DFT results

| formula | system | functional | remark | result |
|---|---|---|---|---|
| clean Mo(110) | band of the symmetric C-H stretch of CH3 bonded to Pt (one mode per cell) at the reacting site after the step Pt(MeCp)Me3 → Pt(MeCp)Me2* + Me*, 1.1 nm² surface cell | rev-vdW-DF2 | other bonds also changed, which the equation doesn't show; the product may have lower forms | average length of the stretching bonds 1.103 Å |
| Si–O bond-breaking reaction between the F⁻ ion and Si(OH)3-OH under aqueous conditions | 1 M etchant, 4 more waters treated explicitly, associative channel, distinct from the lowest-lying path found | PBE0-D3(BJ)/SMD//B3LYP-D4 | this method missed its lab check | ΔG‡ at 25 °C (maximum rise in G from the reactants or any prior minimum) 72.7 kJ/mol |